{"formula": "ruthenium deposition on Ru(0001) by thermal ALD, pulsing 1,1′-diethylruthenocene, O₂ and NH₃ in turn", "case": "doses: 10 Pa for 2 s then 100 Pa for 10 s then 100 Pa for 10 s, with 5 s purges", "xc": "a mean-field microkinetic model on RPBE//rev-vdW-DF2 (worse than guessing on published processes)", "remark": "this model missed its lab check; the model has no sink for the precursor's carbon, so any that stays limits growth; no growth of Ru, with solid RuO2 favoured; that may be false, as this functional puts deposition too far uphill", "net Ru GPC at 100 °C [atoms/nm²]": 0.00, "net Ru GPC at 200 °C [atoms/nm²]": 0.00, "net Ru GPC at 300 °C [atoms/nm²]": -0.0095}